1. Si(001)-(2×1):H surface (termination intact outside the sites involved), band of the antisymmetric Si-H stretch of SiH3 bonded to Ge (2 modes per cell) at the reacting site after the step SiH3CH3(g) → SiH3* + CH3* (at the two atoms of one dimer (bare Si and bare Ge)), in-plane cell area of 2.4 nm²: r2SCAN+rVV10 (remark: not checked against measurements; the product may have lower forms) infrared intensity (per cell, field normal to the surface) 1.1 km/mol
2. (101) surface of α-cristobalite SiO2 with 4.9 Q³ silanols/nm², band of the Si-O stretch of OH bonded to Hf and Si (one mode per cell) at the reacting site after the step O-H* + HfBr4 → O-HfBr3* + HBr, in-plane cell area of 1.6 nm²: rev-vdW-DF2 (remark: not checked against measurements; the product may have lower forms; less sure, as it couples to atoms that were held) infrared intensity (per cell, field normal to the surface) 35 km/mol